compound & symmetry & case & functional & remark & result \\
\hline
tetragonal BaLaRu2Ge2 & P4mm, tetragonal & - & r2SCAN & - & (ρλ)_c 25.15 10⁻¹⁶ Ω m² \\
trigonal Hf3SSe2Te3 & P3m1, trigonal & biaxial ε_∥ = -3%, (0001) plane & rVV10 & without LO-TO splitting & highest Γ-point phonon frequency 288 1/cm \\
monoclinic Li2YScSeS3 & Pm, monoclinic & - & r2SCAN & - & mean separation ⟨d⟩ between selenium and its 6 closest neighbors 2.755 Å; mean separation ⟨d⟩ between sulfur and its 6 closest neighbors 2.696 Å \\
monoclinic AgAuS & P2_1/m, monoclinic & biaxial ε_∥ = +1%, (100) plane & HSE06+D3(BJ) & - & calculated smallest valence-to-conduction band gap at the same k-point 0.535 eV; strain energy per atom 0.603 meV/atom; direction-averaged in-plane stress σ_ip (positive for tension) 0.504 GPa \\
trigonal Zn2Si & P-3m1, trigonal & lattice parameters set to Zn2Ga values & r2SCAN & - & average nearest-neighbour interatomic distance 2.691 Å; average Si-site bond length (12 nearest neighbors) 2.800 Å \\
hexagonal LaAuSb & P6_3mc, hexagonal & - & PBEsol & - & DOS within ~0.2 eV of E_F 0.584 states/eV per atom; VRH shear modulus G 34.89 GPa; VRH Young's modulus 90.77 GPa; elastic modulus C11 150.7 GPa; elastic modulus C12 72.52 GPa; elastic modulus C13 53.69 GPa \\
rhombohedral AgNaSn2Cl6 & R3, rhombohedral & - & r2SCAN & without LO-TO splitting & highest Γ-point phonon frequency 260 1/cm \\
LuCo4Au & F-43m & - & PBEsol & - & magnetization M 0.92 μB per atom \\
monoclinic Si2Se3O & C2, monoclinic & - & PBEsol & - & volume per atom 23.1 Å³ per atom \\
monoclinic ordered GaI0.5Br1.5 & Cm, monoclinic & - & PET-OMat-S+D3(BJ) (machine-learned potential) & - & formation energy from the elements -0.91 eV atom⁻¹ \\
tetragonal Ti6Al2C & P4/mmm, tetragonal & - & PET-MAD-S 1.6 (machine-learned potential) & - & volume per atom 15.5 Å³ per atom \\
tetragonal Ga2S2Te & I4_1md, tetragonal & - & r2SCAN & doubtful: two programs disagree under PBEsol & c 10.22 Å; average nearest-neighbour interatomic distance 2.349 Å \\
Na2TiCrS4 & P2/m & - & mBEEF & doubtful: the cell isn't fully relaxed & calculated band-gap energy 0.00 eV \\
NaBHfO4 & I-4 & - & PBEsol & - & min. optical phonon freq. at Γ (imag. as negative) 118.8 1/cm \\
orthorhombic ZrVW2N2 & Amm2, orthorhombic & - & MACE-MPA-0 (machine-learned potential) & without LO-TO splitting & highest Γ-point phonon frequency 487 1/cm \\
monoclinic In2Ti2O7 & C2/m, monoclinic & biaxial ε_∥ = -2%, (001) plane & HSE06 & - & volume per atom 13.4 Å³ per atom \\